| compound | case | theory | remark | thermochemical threshold E_th(0 K) [eV] |
|---|---|---|---|---|
| the gas-phase dissociative electron attachment e⁻ + AlH(vinyl) → Al(vinyl) + H⁻ | - | B2GP-PLYP-D3(BJ)//ωB97X-D3(BJ) | not checked against measurements | 1.43 |
| gas-phase dissociative ionization e⁻ + AlHEt → AlH⁺ + C2H5 + 2 e⁻ | - | CCSD(T)//ωB97X-D3(BJ) | not checked against measurements | 9.97 |
| the gas-phase dissociative electron attachment e⁻ + ZrCl2(OH)2 → ZrCl2(OH) + OH⁻ | - | CCSD(T)//ωB97X-D3(BJ) | not checked against measurements | 3.66 |
| gas-phase dissociative ionization e⁻ + AlMe(CF3) → AlMe⁺ + CF3 + 2 e⁻ | - | r2SCAN-D4//ωB97X-D3(BJ) | not checked against measurements | 9.52 |
| gas-phase dissociative electron attachment e⁻ + EtCHO → CH2CH2CHO + H⁻ | parent molecule: propanal | ωB97M-V//ωB97X-D3(BJ) | not checked against measurements | 3.54 |
| gas-phase dissociative electron attachment e⁻ + Zn(CH2tBu)Cl → ZnCl + CH2tBu⁻ | - | r2SCAN-D4//ωB97X-D3(BJ) | not checked against measurements | 2.95 |
| gas-phase dissociative ionization e⁻ + InMe2(OMe) → InMe2 + OCH3⁺ (rearranged) + 2 e⁻ | - | PBE0-D3(BJ)//ωB97X-D3(BJ) | not checked against measurements | 10.53 |
| gas-phase dissociative electron attachment e⁻ + PH(OMe) → P(OMe)⁻ + H | - | B2GP-PLYP-D3(BJ)//ωB97X-D3(BJ) | not checked against measurements | 2.46 |
| loss of H⁻ from MoH3 on gas-phase electron attachment to leave neutral MoH2 | - | CCSD(T)//ωB97X-D3(BJ) | not checked against measurements | 1.69 |
| gas-phase ion-pair formation e⁻ + InMe2(OAc) → InMe2⁺ + OAc⁻ + e⁻ | - | PBE0-D3(BJ)//ωB97X-D3(BJ) | not checked against measurements | 7.13 |
| electron-induced dipolar dissociation of gaseous Ru(CO)(PF3) into Ru(CO)⁺ and PF3⁻ | - | PBE0-D3(BJ)//ωB97X-D3(BJ) | not checked against measurements; a ground state's spin is unsure | 9.47 |
| reaction CoH(CO)4(g) + e⁻ → CoH(CO)3⁺(g) + CO(g) + 2e⁻ | - | B2GP-PLYP-D3(BJ)//ωB97X-D3(BJ) | not checked against measurements; the double hybrid and the other functionals disagree | 10.84 |
| gas-phase dissociative ionization e⁻ + La(OMe)2 → La(OMe)⁺ + OCH3 + 2 e⁻ | - | PBE0-D3(BJ)//ωB97X-D3(BJ) | not checked against measurements | 9.77 |
| gas-phase dissociative ionization e⁻ + SeEtF → SeF + C2H5⁺ + 2 e⁻ | - | B2GP-PLYP-D3(BJ)//ωB97X-D3(BJ) | not checked against measurements | 10.71 |
| reaction GeF2Br2(g) + e⁻ → GeF2Br⁻(g) + Br(g) | - | CCSD(T)//ωB97X-D3(BJ) | not checked against measurements | -0.50 |
| gas-phase dissociative electron attachment e⁻ + HfCpMe2 → HfCpMe + CH3⁻ | - | ωB97M-V//ωB97X-D3(BJ) | not checked against measurements; spin-contaminated | 3.04 |
| the gas-phase ion-pair formation e⁻ + AlH(OtBu) → Al(OtBu)⁺ + H⁻ + e⁻ | - | B2GP-PLYP-D3(BJ)//ωB97X-D3(BJ) | not checked against measurements | 9.28 |
| O⁻ + NbF2⁺ ion-pair channel of gas-phase NbOF2 under electron impact | - | B2GP-PLYP-D3(BJ)//ωB97X-D3(BJ) | not checked against measurements | 14.09 |
| reaction GaBrI(g) + e⁻ → GaBr⁻(g) + I(g) | - | ωB97M-V//ωB97X-D3(BJ) | not checked against measurements | 0.53 |
| dipolar dissociation (DD) of an isolated HfCl3(NC4H8) molecule by electron impact to give HfCl3⁻ and isomerized NC4H8⁺ | ligand: pyrrolidino | r2SCAN-D4//ωB97X-D3(BJ) | not checked against measurements | 8.28 |
| gas-phase dissociative ionization e⁻ + Ta(NEt)Cl3 → TaCl3 + NEt⁺ (rearranged) + 2 e⁻ | - | r2SCAN-D4//ωB97X-D3(BJ) | not checked against measurements; a ground state's spin is unsure | 12.89 |
| the gas-phase dissociative electron attachment e⁻ + MgH → Mg + H⁻ | - | PBE0-D3(BJ)//ωB97X-D3(BJ) | not checked against measurements | 0.73 |
| reaction AlHFCl(g) + e⁻ → AlHCl⁻(g) + F(g) | - | r2SCAN-D4//ωB97X-D3(BJ) | not checked against measurements | 5.19 |
| SeO2 + Br⁺ + 2e⁻ channel in the electron ionization of gas-phase SeO2Br | - | r2SCAN-D4//ωB97X-D3(BJ) | not checked against measurements | 12.36 |